[HSE06 hybrid DFT] HfO2 (P42/nmc), W on Hf's site (remark: this charge state isn't settled): d_min(W–O), q = -1 = 2.07 Å, magnitude of the W displacement from its lattice site for defect charge -1 = 0.34 Å, d_min(W–O), q = -2 = 2.04 Å, magnitude of the W displacement from its lattice site for defect charge -2 = 0.46 Å
[HSE06 hybrid DFT] alpha-quartz GeO2 (P3121), interstitial W (remark: the guest may have taken a host atom's site; this charge state isn't settled): d_min(W–O), q = +6 = 1.74 Å
[HSE06 hybrid DFT] rutile TiO2, point defect W_{i} (remark: this charge state isn't settled): d_min(W–O), q = +1 = 2.02 Å, d_min(W–O), q = 0 = 2.01 Å
[HSE06 hybrid DFT] monoclinic ZrO2 (P21/c), interstitial W: d_min(W–O), q = +6 = 1.87 Å, d_min(W–O), q = +5 = 1.90 Å, d_min(W–O), q = +4 = 1.86 Å, d_min(W–O), q = +3 = 2.04 Å, d_min(W–O), q = +2 = 2.05 Å, d_min(W–O), q = +1 = 2.08 Å
[DD-RSH-CAM] ferroelectric LiNbO3 (R3c), W on Nb's site: d_min(W–O), q = -2 = 1.95 Å, magnitude of the W displacement from its lattice site for defect charge -2 = 0.14 Å
[DD-RSH-CAM] tetragonal PbTiO3, point defect W_{i} (remark: the guest may have taken a host atom's site; this charge state isn't settled): d_min(W–O), q = +6 = 1.74 Å, d_min(W–O), q = +5 = 1.74 Å, d_min(W–O), q = +3 = 1.72 Å
[HSE06 hybrid DFT] zircon (ZrSiO4), point defect W_{i}: d_min(W–O), q = +6 = 1.75 Å, d_min(W–O), q = +5 = 1.76 Å, d_min(W–O), q = +3 = 2.02 Å, d_min(W–O), q = +2 = 2.07 Å, d_min(W–O), q = +1 = 2.13 Å, d_min(W–O), q = 0 = 2.12 Å
[r2SCAN meta-GGA] B-Ta2O5 (C2/c), point defect W_{Ta}: d_min(W–O), q = 0 = 1.77 Å, magnitude of the W displacement from its lattice site for defect charge 0 = 0.05 Å, d_min(W–O), q = -1 = 1.85 Å, magnitude of the W displacement from its lattice site for defect charge -1 = 0.07 Å, d_min(W–O), q = -2 = 1.94 Å, magnitude of the W displacement from its lattice site for defect charge -2 = 0.12 Å
[r2SCAN meta-GGA] ferroelectric LiTaO3, point defect W_{i}: d_min(W–O), q = +1 = 2.10 Å, d_min(W–O), q = 0 = 2.15 Å
[HSE06 hybrid DFT] Si2ON2 (Cmc21), W on Si's site: d_min(W–O), q = -1 = 1.73 Å, magnitude of the W displacement from its lattice site for defect charge -1 = 0.71 Å, d_min(W–O), q = -2 = 1.73 Å, magnitude of the W displacement from its lattice site for defect charge -2 = 0.76 Å, d_min(W–O), q = -3 = 1.97 Å, magnitude of the W displacement from its lattice site for defect charge -3 = 0.67 Å
[r2SCAN meta-GGA] Hf1 O4 Zr1 (Cmmm), point defect W_{i}: d_min(W–O), q = +6 = 1.88 Å, d_min(W–O), q = +5 = 1.92 Å, d_min(W–O), q = +2 = 2.08 Å, d_min(W–O), q = +1 = 2.15 Å, d_min(W–O), q = 0 = 2.15 Å, d_min(W–O), q = -2 = 2.12 Å
[r2SCAN meta-GGA] ceria (CeO2), point defect W_{Ce}: d_min(W–O), q = +2 = 1.82 Å, magnitude of the W displacement from its lattice site for defect charge +2 = 0.05 Å, d_min(W–O), q = +1 = 1.82 Å, magnitude of the W displacement from its lattice site for defect charge +1 = 0.04 Å